First-principles data

MACE-MPA-0+D3(BJ) (machine-learned potential) gives tungsten triselenide (P-42<sub>1</sub>m, tetragonal) (under biaxial strain of -0.8% in the (001) plane) (remark: doubtful: it relaxed to a cell whose proportions differ from the given one's by over 8%) a V/N of 29.3 Å^3/atom. r2SCAN meta-GGA predicts that ZnGa<sub>2</sub>PbO<sub>6</sub> (P-6m2, hexagonal) has a V/N of 11.9 Å^3/atom. MACE-MPA-0 (machine-learned potential) predicts that SnSi3C2Ge2 (P3m1) has a V/N of 16.0 Å^3/atom. DFT (PBE) predicts that DyCr2Mn4Ge6 (Cmm2) has a V/N of 14.6 Å^3/atom. DFT (PBEsol) predicts that Al<sub>5</sub>BN<sub>6</sub> (P3m1, trigonal) (external pressure of 5 GPa) has a V/N of 9.5 Å^3/atom. PET-MAD-S 1.6 (machine-learned potential) gives PbWO<sub>5</sub> (Pc, monoclinic) a V/N of 13.8 Å^3/atom. PET-OMAD-S (machine-learned potential) predicts that Ba<sub>2</sub>BiTaO<sub>6</sub> (I4/m, tetragonal) has a V/N of 15.6 Å^3/atom. DFT (PBE) predicts that K<sub>3</sub>NbO<sub>8</sub> (I-42m, tetragonal) has a V/N of 15.9 Å^3/atom. DFT (PBE) gives Sr<sub>2</sub>TiSnO<sub>6</sub> (P4/mmm, tetragonal) a V/N of 13.0 Å^3/atom. MACE-MPA-0+D3(BJ) (machine-learned potential) predicts that ordered Hg<sub>0.5</sub>Zn<sub>0.5</sub>Se (P3m1, trigonal) has a V/N of 26.0 Å^3/atom. DFT (PBEsol) predicts that Ca2NF (P-3m1) has a V/N of 15.4 Å^3/atom. DFT (PBE) gives W<sub>6</sub>ZnSiSe<sub>6</sub> (P-6, hexagonal) a V/N of 19.6 Å^3/atom.